First-principles data

- sodium indium iodide NaIn₂I₃ in Immm, (010) biaxial strain, ε = -4.5%: SCAN+rVV10 energy relative to the unstrained cell 27.39 meV/atom, mean in-plane stress, positive in tension -2.940 GPa
- Cu2SiS3 in Imm2, -0.75% biaxial strain in the (010) plane: MS0 energy relative to the unstrained cell 1.500 meV/atom, mean in-plane stress, positive in tension -1.149 GPa
- tin silicide SnSi₇ in R3, biaxially strained by +4.5% in the (0001) plane, cell otherwise fixed: r2SCAN meta-GGA energy relative to the unstrained cell 43.81 meV/atom, mean in-plane stress, positive in tension 7.130 GPa
- TeS₂ in P-3m1, biaxially strained by +3% in the (0001) plane, cell otherwise fixed: PET-OMat-S+D3(BJ) (machine-learned potential) energy relative to the unstrained cell 15.11 meV/atom, mean in-plane stress, positive in tension 3.101 GPa
- LiCuGa2Se4 in I-42m, +1% uniaxial strain along [100]: BEEF-vdW energy relative to the unstrained cell 0.280 meV/atom, uniaxial stress, positive in tension 0.393 GPa
- GaAl4AsSb4 in R3m, +1.5% biaxial strain in the (0001) plane: PET-MAD-S 1.6 (machine-learned potential) energy relative to the unstrained cell 4.293 meV/atom, mean in-plane stress, positive in tension 1.598 GPa
- CdZn4SeTe4 in R3m, +2.4% biaxial strain in the (10-10) plane, other dimensions held: r2SCAN meta-GGA energy relative to the unstrained cell 11.43 meV/atom, mean in-plane stress, positive in tension 2.523 GPa
- AlBP₂ in P3m1, -1% [11-20] uniaxial strain: r2SCAN meta-GGA energy relative to the unstrained cell 1.011 meV/atom, uniaxial stress, positive in tension -1.988 GPa
- Pd5Sn7 in I4mm, -1.5% uniaxial strain along [100]: PET-OMat-S (machine-learned potential) energy relative to the unstrained cell 1.275 meV/atom, uniaxial stress, positive in tension -1.299 GPa
- bismuth oxide Bi₄O₇ in P-1, (100) biaxial strain, ε = -3%: SevenNet-l3i5 (machine-learned potential) energy relative to the unstrained cell 15.14 meV/atom, mean in-plane stress, positive in tension -5.286 GPa
- zinc-blende AlP in F-43m, +1% [110] uniaxial strain: DFT (PBEsol) energy relative to the unstrained cell 0.772 meV/atom, uniaxial stress, positive in tension 1.202 GPa
- B₂PAs in I-42d, (100) biaxial strain, ε = -0.8%: PET-OMAD-S (machine-learned potential) energy relative to the unstrained cell 1.420 meV/atom, mean in-plane stress, positive in tension -2.382 GPa